First-principles data

1. orthorhombic Pb5Zr2Ti3O15 (PZT 40/60) (Pmm2): py-sc-fermi, on r²SCAN's energies with HSE06's band edges EF − EV at 300 K 0.89 eV, log10 of the free hole concentration in cm⁻³ at 300 K 4.4, common logarithm of the number of dissolved acceptor impurity atoms per cubic centimetre 20.4
2. triclinic TiSn4O10 (P-1): py-sc-fermi, on r²SCAN's energies with HSE06's band edges EF − EV at 300 K 1.04 eV, log10 of the free hole concentration in cm⁻³ at 300 K 2.3, common logarithm of the number of dissolved acceptor impurity atoms per cubic centimetre 17.5